With transition-state theory on r2SCAN+rVV10, we obtain for the etch step (*GeF)(*Si)2SiF + HF(g) → (*Si)2SiF2 + *GeHF (HF breaking the Si-Ge dimer bond) on (2×1)-reconstructed Si0.5Ge0.5(100) surface with each dimer atom terminated by one fluorine atom (initial d(Si–F) = 1.60 Å, d(Si–Si) = 2.35 and 2.36 Å, d(Si–Ge) = 2.47 Å at the reacting Si, 2.47 Å bond cleaved, 1.22 nm² supercell) (remark: this method missed its lab check on barriers; one random arrangement of the alloy) a common logarithm of the rate in s⁻¹ per empty site for crossing the barrier from the gas at 1 Torr and 25 °C of -10.5, a common logarithm of the rate in s⁻¹ per empty site for crossing the barrier from the gas at 1 Torr and 250 °C of -4.7, a common logarithm of the rate in s⁻¹ per empty site for crossing the barrier from the gas at 1 Torr and 600 °C of -1.6, a common logarithm of the rate coefficient in s⁻¹ for crossing the barrier from the adsorbed state at 25 °C of -8.3, a common logarithm of the rate coefficient in s⁻¹ for crossing the barrier from the adsorbed state at 250 °C of 0.8 and a common logarithm of the rate coefficient in s⁻¹ for crossing the barrier from the adsorbed state at 600 °C of 5.6. With transition-state theory on RPBE//r2SCAN+rVV10, we obtain for the reaction SiH4(g) → SiH3* + H* (dissociative adsorption; SiH3 goes to the Si atom and H to the Ga atom) at the two atoms of one dimer (bare Si and bare Ga) on clean Si(001)-(2×1) (2.36 nm² simulation cell) (remark: r2SCAN+rVV10 missed its lab check on barriers; a lower path may exist) a lg(r/s⁻¹) per free surface site, gas → TS, 1 Torr, 400 °C of -2.5, a lg(r/s⁻¹) per free surface site, gas → TS, 1 Torr, 600 °C of -1.1, a lg(r/s⁻¹) per free surface site, gas → TS, 1 Torr, 800 °C of -0.2 and a lg(r/s⁻¹) per free surface site, gas → TS, 1 Torr, 1000 °C of 0.4. Calculations on the etch step *NH + HBr(g) → Br (on 1 Al) + *NH-H (HBr splitting its H-Br bond) on AlN(10-10) surface with one terminal Al-F bond per top-layer Al and one terminal N-H bond per top-layer N (lateral cell size: 0.93 nm²) with transition-state theory on rev-vdW-DF2//r2SCAN+rVV10 (remark: not checked against measurements) yield a common logarithm of the rate in s⁻¹ per empty site for crossing the barrier from the gas at 1 Torr and 25 °C of -29.7, a common logarithm of the rate in s⁻¹ per empty site for crossing the barrier from the gas at 1 Torr and 250 °C of -16.0, a common logarithm of the rate in s⁻¹ per empty site for crossing the barrier from the gas at 1 Torr and 600 °C of -8.7, a common logarithm of the rate coefficient in s⁻¹ for crossing the barrier from the adsorbed state at 25 °C of -26.1, a common logarithm of the rate coefficient in s⁻¹ for crossing the barrier from the adsorbed state at 250 °C of -10.1 and a common logarithm of the rate coefficient in s⁻¹ for crossing the barrier from the adsorbed state at 600 °C of -1.6. Calculations on the reaction O-H* + HfCl4 → O-HfCl3* + HCl (first ligand exchange) on α-quartz SiO2(10-10) with 7.6 vicinal silanols per nm² (1.31 nm² simulation cell) with transition-state theory on RPBE//r2SCAN+rVV10 (remark: r2SCAN+rVV10 missed its lab check on barriers; a lower path may exist) yield a lg(r/s⁻¹) per free surface site, gas → TS, 1 Torr, 100 °C of -11.4, a lg(r/s⁻¹) per free surface site, gas → TS, 1 Torr, 200 °C of -8.7, a lg(r/s⁻¹) per free surface site, gas → TS, 1 Torr, 300 °C of -6.9 and a lg(r/s⁻¹) per free surface site, gas → TS, 1 Torr, 400 °C of -5.6. Calculations on the ligand transfer O* + SO2Cl2 → O-SO2Cl* + Cl*, which hands Cl to a top Hf atom (originally bonded to 6 O) on uncovered monoclinic HfO2 (-111) (in-plane supercell area: 1.31 nm2) with transition-state theory on RPBE//r2SCAN+rVV10 (remark: not checked against measurements; the barrier may be largely the molecule's release from another site; the ligand ends on another atom; this method's largest rise lies between other states) yield a log10 of the pseudo-first-order rate constant in s⁻¹ per free site, from the gas at 1 Torr and 150 °C of -9.5, a log10 of the pseudo-first-order rate constant in s⁻¹ per free site, from the gas at 1 Torr and 250 °C of -7.6 and a log10 of the pseudo-first-order rate constant in s⁻¹ per free site, from the gas at 1 Torr and 350 °C of -6.3. Calculations on the reaction SiH2I2(g) → SiH2I* + I* (dissociative adsorption) at the two atoms of one dimer (bare Si and bare Si) on Si(001)-(2×1):Cl surface, apart from the reacting sites (2.36 nm² simulation cell) with transition-state theory on RPBE//r2SCAN+rVV10 (remark: r2SCAN+rVV10 missed its lab check on barriers) yield a lg(r/s⁻¹) per free surface site, gas → TS, 1 Torr, 800 °C of 0.1 and a lg(r/s⁻¹) per free surface site, gas → TS, 1 Torr, 1000 °C of 0.2. With transition-state theory on r2SCAN+rVV10, we obtain for the reaction SiH2Cl2(g) → SiHCl2* + H* (dissociative adsorption) at the two atoms of one dimer (bare Si and bare Si) on clean Si(001)-2x1, one subsurface Sb just under the site (2.36 nm² simulation cell) (remark: this method missed its lab check on barriers) a lg(r/s⁻¹) per free surface site, gas → TS, 1 Torr, 400 °C of 1.9, a lg(r/s⁻¹) per free surface site, gas → TS, 1 Torr, 600 °C of 1.8, a lg(r/s⁻¹) per free surface site, gas → TS, 1 Torr, 800 °C of 1.7, a lg(r/s⁻¹) per free surface site, gas → TS, 1 Torr, 1000 °C of 1.7, a log10 of the rate coefficient in s⁻¹ for crossing the barrier out of the adsorbed state at 400 °C of 10.4 and a log10 of the rate coefficient in s⁻¹ for crossing the barrier out of the adsorbed state at 600 °C of 10.8. Calculations on the reaction N2(g) → N2* (addition to dangling bonds; one N atom bonds to each site) at two neighbouring atoms of a step's edge (bare Si and bare Si) on 4H-SiC(000-1) with single-bilayer steps and hydrogen passivation everywhere but the reaction site (2.62 nm² simulation cell) with transition-state theory on r2SCAN+rVV10 (remark: this method missed its lab check on barriers; a spin crossing wasn't calculated; a structure isn't fully relaxed; its electronic state is in doubt) yield a lg(r/s⁻¹) per free surface site, gas → TS, 1 Torr, 1100 °C of 3.4, a lg(r/s⁻¹) per free surface site, gas → TS, 1 Torr, 1350 °C of 3.5 and a lg(r/s⁻¹) per free surface site, gas → TS, 1 Torr, 1600 °C of 3.6.